Calculated properties

TaNbRu2Co4 (Pmm2) was studied in r²SCAN-L, where its density of states within about 0.2 eV of the Fermi level equals 1.019 states/eV per atom.
Re<sub>6</sub>CoNi (P-6m2) was studied in r2SCAN, where its density of states within about 0.2 eV of the Fermi level equals 0.785 states/eV per atom.
CoPtGeSi<sub>3</sub> (R3m) was studied in HSE12+SOC, where its density of states within about 0.2 eV of the Fermi level equals 0.142 states/eV per atom.
Fe<sub>6</sub>InSi (R-3m) (fixed Fe<sub>6</sub>AlSi cell) was studied in r2SCAN, where its density of states within about 0.2 eV of the Fermi level equals 0.691 states/eV per atom, its spin polarisation near the Fermi level equals -44.76 % and its largest spin moment on one atom equals 2.562 μB.
Within WC, W<sub>3</sub>Sn (Pm-3n) is found to have a density of states within about 0.2 eV of the Fermi level of 0.532 states/eV per atom.
YCu<sub>3</sub>Al<sub>2</sub> (Cmmm) was studied in PBEsol, where its density of states within about 0.2 eV of the Fermi level equals 0.392 states/eV per atom.
Within rev-vdW-DF2, W<sub>2</sub>MoGe<sub>2</sub>Si<sub>4</sub> (Fmm2) (+1.5% shear, axes [001] and [100]) is found to have a density of states within about 0.2 eV of the Fermi level of 0.143 states/eV per atom, an energy relative to the unstrained cell of 1.326 meV/atom and a shear stress of 1.971 GPa.
Within WC, B2 NiMn is found to have a density of states within about 0.2 eV of the Fermi level of 0.807 states/eV per atom, a mean Fermi velocity of 3.202 10⁵ m/s, a spin polarisation near the Fermi level of -62.94 % and a largest spin moment on one atom of 3.326 μB.
Within PBEsol+SOC, NaNdO<sub>2</sub> (R-3m) is found to have a density of states within about 0.2 eV of the Fermi level of 1.127 states/eV per atom, a largest spin moment on one atom of 2.798 μB and a largest orbital moment on one atom, in size of 1.676 μB.
Within HSEsol, La<sub>2</sub>InO<sub>2</sub> (I4/mmm) (biaxially strained by -1.6% in the (001) plane) is found to have a density of states within about 0.2 eV of the Fermi level of 0.511 states/eV per atom, an energy relative to the unstrained cell of 4.211 meV/atom and a mean in-plane stress, positive in tension of -1.943 GPa.
Ir<sub>2</sub>PtNi (Cmcm) was studied in PBEsol (remark: doubtful: the average over energy may be far from the value at the Fermi level itself, and can even change the other way), where its density of states within about 0.2 eV of the Fermi level equals 1.370 states/eV per atom.
Within r2SCAN, V<sub>3</sub>NbFe<sub>2</sub> (P4/mmm) (remark: doubtful) is found to have a density of states within about 0.2 eV of the Fermi level of 0.766 states/eV per atom, a spin polarisation near the Fermi level of 22.34 %, a shear modulus (Hill average) of 67.44 GPa, a Young's modulus (Hill average) of 171.7 GPa, an elastic constant C11 of 221.8 GPa and an elastic constant C12 of 97.13 GPa.
Within PBEsol, RuNiF<sub>6</sub> (R-3) (fixed FeNiF<sub>6</sub> cell) is found to have a density of states within about 0.2 eV of the Fermi level of 0.556 states/eV per atom, a spin polarisation near the Fermi level of -99.82 % and a largest spin moment on one atom of 1.679 μB.
Cu<sub>2</sub>MoBr<sub>6</sub> (R-3) (fixed Cu<sub>2</sub>MoCl<sub>6</sub> cell) was studied in rev-vdW-DF2, where its density of states within about 0.2 eV of the Fermi level equals 0.415 states/eV per atom, its spin polarisation near the Fermi level equals 99.69 % and its largest spin moment on one atom equals 1.679 μB.
Sc<sub>2</sub>LiGa<sub>2</sub> (P4/mbm) was studied in HSE06, where its density of states within about 0.2 eV of the Fermi level equals 0.564 states/eV per atom.
Within MS-B86bl, Lu<sub>2</sub>SbO<sub>2</sub> (I4/mmm) is found to have a density of states within about 0.2 eV of the Fermi level of 0.121 states/eV per atom.
Within r2SCAN, SrHg<sub>4</sub>Ge<sub>3</sub> (P4/mmm) is found to have a density of states within about 0.2 eV of the Fermi level of 0.246 states/eV per atom, a shear modulus (Hill average) of 8.90 GPa, a Young's modulus (Hill average) of 25.24 GPa, an elastic constant C11 of 57.50 GPa, an elastic constant C12 of 54.54 GPa and an elastic constant C13 of 42.39 GPa.
Within LDA, PbLi4P2 (Cmmm) is found to have a density of states within about 0.2 eV of the Fermi level of 0.363 states/eV per atom.
PdGeSe<sub>4</sub> (P2/m) (biaxially strained by +3% in the (100) plane) was studied in r²SCAN+rVV10, where its density of states within about 0.2 eV of the Fermi level equals 0.204 states/eV per atom.
Pd4In3 (I4/mmm) was studied in SOGGA11, where its density of states within about 0.2 eV of the Fermi level equals 0.439 states/eV per atom.
Ga<sub>3</sub>AsBi<sub>2</sub> (P4/mmm) (fixed Ga<sub>3</sub>PBi<sub>2</sub> cell) was studied in PBEsol, where its density of states within about 0.2 eV of the Fermi level equals 0.451 states/eV per atom.
Within LAK, Zr<sub>4</sub>ZnC<sub>2</sub>Bi (P-6m2) is found to have a density of states within about 0.2 eV of the Fermi level of 0.520 states/eV per atom.
Pd2AgCu2In (P-6m2) (at 16 GPa) was studied in r2SCAN, where its density of states within about 0.2 eV of the Fermi level equals 0.328 states/eV per atom.
copper disulfide (CuS<sub>2</sub>) (R-3m) was studied in LDA, where its density of states within about 0.2 eV of the Fermi level equals 0.550 states/eV per atom and its mean Fermi velocity equals 6.110 10⁵ m/s.
copper aluminum ditelluride (CuAlTe<sub>2</sub>) (R3m) was studied in WC, where its density of states within about 0.2 eV of the Fermi level equals 0.108 states/eV per atom.
Within optPBE-vdW, MnPd<sub>2</sub> (C2/m) is found to have a density of states within about 0.2 eV of the Fermi level of 0.469 states/eV per atom and a largest spin moment on one atom of 3.870 μB. Experimentally, MnPd2 (orthorhombic, Pnma) has an ordered moment of 4 μB (powder, for Mn, sample with 32 at% Mn, neutron diffraction).
Within PBEsol+SOC, Zn5Cu (P4/mmm) is found to have a density of states within about 0.2 eV of the Fermi level of 0.322 states/eV per atom.
La<sub>2</sub>RhPt<sub>3</sub>Sn<sub>4</sub> (P-4m2) (6 GPa) was studied in LDA, where its density of states within about 0.2 eV of the Fermi level equals 0.639 states/eV per atom.
Within SCAN, Nb3Al2Mo4 (P-3m1) is found to have a density of states within about 0.2 eV of the Fermi level of 0.574 states/eV per atom.
Within r2SCAN, Zr6GaP2 (P-62m) (-1.5% biaxial strain in the (0001) plane) is found to have a density of states within about 0.2 eV of the Fermi level of 0.340 states/eV per atom, an energy relative to the unstrained cell of 7.183 meV/atom and a mean in-plane stress, positive in tension of -3.973 GPa.
Ti<sub>3</sub>SeTe<sub>5</sub> (P3m1) was studied in r²SCAN+D3(BJ), where its density of states within about 0.2 eV of the Fermi level equals 0.404 states/eV per atom.
W<sub>3</sub>NP (I4/mcm) was studied in PBEsol, where its density of states within about 0.2 eV of the Fermi level equals 0.426 states/eV per atom.